First-principles data

the gas-phase reaction Mg(NMe2)2 + H2O → Mg(NMe2)(OH) + HNMe2 / ωB97M(2)//PBE0-D3(BJ) (remark: not checked against measurements) / reaction enthalpy change, ΔH_rxn (298 K) -68.1 kJ/mol